Bi1 Cl6 Y1 in R3 was studied in Meep, on r2SCAN with the gap of HSE06, where its extinction ratio of the wire grid at 193 nm equals 39.2 dB and its transmission of the wire grid at 193 nm equals 28 %.

Within r2SCAN+rVV10, F6 Hg1 Sb1 in P-1 is found to have a B0 of 20 GPa.

Na2SnNb3O9 in P3c1 was studied in r2SCAN, where its D_calc equals 5.21 g cm⁻³, its energy above the lowest-energy combination of other phases equals 84 meV/atom, its cohesive energy of the solid equals 5.87 eV per atom and its DOS at the Fermi level equals 0.21 per eV per atom.

Cs1 Cu2 O2 Tl1 in Imm2 was studied in r2SCAN+U, where its volume per atom equals 22.0 A^3/atom.

Within Boltzmann equation in PET-MAD, on a structure that the potential relaxed and DFT didn't, Pt1 S1 in P6222 (temperature: 300) is found to have a fractional contribution of the wave-like channel to κph at T = 300 K from the BTE using a machine-learning potential (MLP) of 0.46 %, a MLIP-BTE ratio of four-phonon to total scattering for heat-conducting modes at T = 300 K of 13.4 %, a phonon mean free path at which the normalized cumulative κL reaches 0.5 (BTE with an MLFF, T = 300 K) of 95.0 nm, an aa component of the lattice thermal conductivity tensor at 300 K (phonon Boltzmann equation, ML interatomic potential) of 32.26 W/m·K, a bb component of the lattice thermal conductivity tensor at 300 K (BTE with MLIP force constants) of 32.26 W/m·K and a lattice thermal conductivity along [001] at 300 K obtained by solving the BTE with MLIP force constants of 28.62 W/m·K.

Ga2 Pb13 Y5 in Pm was studied in r2SCAN, where its shear modulus μ equals 14 GPa and its E equals 39 GPa.

Within r2SCAN+rVV10, Sr11GaSb9 in Iba2 is found to have a B0 of 35 GPa.

Cd1 Li2 Mg1 P2 in P-4m2 was studied in r2SCAN, where its shear modulus μ equals 43 GPa and its E equals 104 GPa.